Computed values

CCSD(T)//ωB97X-D3(BJ) gives the gas-phase EI fragmentation GeH2(PH3) + e⁻ → [GeH(PH3)]⁺ + H + 2e⁻ (remark: not checked against measurements) a thermochemical threshold energy at 0 K of 9.70 eV.
B2GP-PLYP-D3(BJ)//ωB97X-D3(BJ) gives the electron-induced ion-pair dissociation of gaseous Ru(CO)5 into CO⁺ and Ru(CO)4⁻ (remark: not checked against measurements) a thermochemical threshold energy at 0 K of 13.49 eV.
PBE0-D3(BJ)//ωB97X-D3(BJ) gives the gas-phase dissociative electron attachment e⁻ + NMe3 → NMe2 + CH3⁻ (parent molecule: trimethylamine) (remark: not checked against measurements) a thermochemical threshold energy at 0 K of 3.24 eV.
r2SCAN-D4//ωB97X-D3(BJ) predicts that the gas-phase dissociative electron attachment e⁻ + AsH2(OEt) → AsH(OEt)⁻ + H (remark: not checked against measurements) has a thermochemical threshold energy at 0 K of 1.93 eV.
PBE0-D3(BJ)//ωB97X-D3(BJ) gives the gas-phase dissociative ionization e⁻ + Sn(OMe)4 → Sn(OMe)3⁺ + OCH3 + 2 e⁻ (remark: not checked against measurements) a thermochemical threshold energy at 0 K of 10.46 eV.
B2GP-PLYP-D3(BJ)//ωB97X-D3(BJ) predicts that the gas-phase dissociative electron attachment e⁻ + HfH(NMe2)3 → HfH(NMe2)2⁻ + NMe2 (remark: not checked against measurements) has a thermochemical threshold energy at 0 K of 4.31 eV.
PBE0-D3(BJ)//ωB97X-D3(BJ) predicts that the gas-phase dissociative ionization e⁻ + Si(NEt2) → Si + NEt2⁺ (rearranged) + 2 e⁻ (remark: not checked against measurements) has a thermochemical threshold energy at 0 K of 8.98 eV.
PBE0-D3(BJ)//ωB97X-D3(BJ) predicts that the gas-phase ion-pair formation e⁻ + CoCp(CO)(N2) → CoCp(N2)⁻ + CO⁺ + e⁻ (remark: not checked against measurements; the double hybrid and the other functionals disagree; a ground state's spin is unsure) has a thermochemical threshold energy at 0 K of 14.68 eV.
r2SCAN-D4//ωB97X-D3(BJ) gives the gas-phase dissociative electron attachment e⁻ + OsO2F2 → OsOF2 + O⁻ (remark: not checked against measurements) a thermochemical threshold energy at 0 K of 3.69 eV.
PBE0-D3(BJ)//ωB97X-D3(BJ) gives the gas-phase dissociative electron attachment e⁻ + SnH3Ph → SnH2Ph + H⁻ (remark: not checked against measurements) a thermochemical threshold energy at 0 K of 2.47 eV.
CCSD(T)//ωB97X-D3(BJ) predicts that the electron-induced heterolytic cleavage SbFCl → SbF⁺ + Cl⁻ in the gas phase (remark: not checked against measurements) has a thermochemical threshold energy at 0 K of 8.33 eV.
ωB97M-V//ωB97X-D3(BJ) predicts that the gas-phase reaction e + RuO2H → Ru(O)H + O⁺ + 2e (remark: not checked against measurements) has a thermochemical threshold energy at 0 K of 18.66 eV.
ωB97M-V//ωB97X-D3(BJ) predicts that the gas-phase ion-pair formation e⁻ + PdCp(OH) → PdCp⁺ + OH⁻ + e⁻ (remark: not checked against measurements; a ground state's spin is unsure) has a thermochemical threshold energy at 0 K of 7.79 eV.
B2GP-PLYP-D3(BJ)//ωB97X-D3(BJ) predicts that the gas-phase ion-pair formation e⁻ + InMe2(tBu) → InMe2⁻ + tBu⁺ + e⁻ (remark: not checked against measurements) has a thermochemical threshold energy at 0 K of 7.68 eV.
B2GP-PLYP-D3(BJ)//ωB97X-D3(BJ) gives the ionizing electron–Ni(PF3)2 collision producing Ni(PF3) + PF3⁺ + 2e in the gas phase (remark: not checked against measurements) a thermochemical threshold energy at 0 K of 13.08 eV.
B2GP-PLYP-D3(BJ)//ωB97X-D3(BJ) predicts that the gas-phase dissociative ionization e⁻ + MoCl(NCMe)2 → Mo(NCMe)2 + Cl⁺ + 2 e⁻ (NCMe: acetonitrile) (remark: not checked against measurements) has a thermochemical threshold energy at 0 K of 17.33 eV.
r2SCAN-D4//ωB97X-D3(BJ) predicts that the gas-phase dissociative ionization e⁻ + GeF4(thf) → GeF4⁺ + THF + 2 e⁻ (thf: tetrahydrofuran) (remark: not checked against measurements) has a thermochemical threshold energy at 0 K of 14.95 eV.
PBE0-D3(BJ)//ωB97X-D3(BJ) predicts that the gas-phase EI fragmentation CHI3 + e⁻ → [CI3]⁺ + H + 2e⁻ has a thermochemical threshold energy at 0 K of 11.18 eV.
CCSD(T)//ωB97X-D3(BJ) predicts that dissociative electron attachment to gas-phase SiCl2I yielding SiCl2⁻ + I (remark: not checked against measurements) has a thermochemical threshold energy at 0 K of 0.14 eV.
CCSD(T)//ωB97X-D3(BJ) predicts that the gas-phase dissociative electron attachment e⁻ + Te(SiMe3)2 → Te(SiMe3) + SiMe3⁻ (remark: not checked against measurements) has a thermochemical threshold energy at 0 K of 2.04 eV.
r2SCAN-D4//ωB97X-D3(BJ) predicts that the gas-phase dissociative ionization e⁻ + AuMe2(PMe3) → AuMe(PMe3)⁺ + CH3 + 2 e⁻ (remark: not checked against measurements) has a thermochemical threshold energy at 0 K of 7.82 eV.
CCSD(T)//ωB97X-D3(BJ) predicts that the gas-phase dissociative ionization e⁻ + SeH(NEtMe) → Se(NEtMe)⁺ + H + 2 e⁻ (remark: not checked against measurements) has a thermochemical threshold energy at 0 K of 10.23 eV.
r2SCAN-D4//ωB97X-D3(BJ) predicts that the gas-phase dissociative electron attachment e⁻ + InEt2(hmds) → InEt(hmds) + C2H5⁻ (hmds: bis(trimethylsilyl)amido) (remark: not checked against measurements) has a thermochemical threshold energy at 0 K of 2.57 eV.
r2SCAN-D4//ωB97X-D3(BJ) predicts that the gas-phase EI fragmentation FeF(CO)2 + e⁻ → [Fe(CO)2]⁺ + F + 2e⁻ (remark: not checked against measurements; a ground state's spin is unsure) has a thermochemical threshold energy at 0 K of 11.90 eV.
PBE0-D3(BJ)//ωB97X-D3(BJ) gives the gas-phase dissociative electron attachment e⁻ + SiH(vinyl) → Si(vinyl)⁻ + H (remark: not checked against measurements) a thermochemical threshold energy at 0 K of 1.85 eV.
PBE0-D3(BJ)//ωB97X-D3(BJ) gives the gas-phase dissociative ionization e⁻ + MoO2Cl(OtBu) → MoOCl(OtBu) + O⁺ + 2 e⁻ (remark: not checked against measurements) a thermochemical threshold energy at 0 K of 19.98 eV.
B2GP-PLYP-D3(BJ)//ωB97X-D3(BJ) predicts that the gas-phase dissociative ionization e⁻ + ZnMe(NSi2H6) → Zn(NSi2H6) + CH3⁺ + 2 e⁻ (remark: not checked against measurements) has a thermochemical threshold energy at 0 K of 12.95 eV.
CCSD(T)//ωB97X-D3(BJ) predicts that the electron-induced heterolytic cleavage SF3Br → SF2Br⁺ + F⁻ in the gas phase (remark: not checked against measurements) has a thermochemical threshold energy at 0 K of 8.35 eV.
r2SCAN-D4//ωB97X-D3(BJ) predicts that the ionizing electron–Cr(CO)5 collision producing Cr(CO)4 + CO⁺ + 2e in the gas phase has a thermochemical threshold energy at 0 K of 15.69 eV.
r2SCAN-D4//ωB97X-D3(BJ) gives the gas-phase DEA channel ZrO(OH) + e⁻ → ZrO + OH⁻ (remark: not checked against measurements; a ground state's spin is unsure) a thermochemical threshold energy at 0 K of 3.55 eV.
r2SCAN-D4//ωB97X-D3(BJ) gives the gas-phase dissociative electron attachment e⁻ + Ru(dmbd) → Ru⁻ + dmbd (dmbd: 2,3-dimethylbutadiene) (remark: not checked against measurements; an atom's spin-orbit lowering may be too small) a thermochemical threshold energy at 0 K of 1.70 eV.
CCSD(T)//ωB97X-D3(BJ) predicts that gas-phase SnH(OH)2⁺ production via e⁻ + SnH(OH)3 → SnH(OH)2⁺ + OH + 2e⁻ (remark: not checked against measurements) has a thermochemical threshold energy at 0 K of 11.64 eV.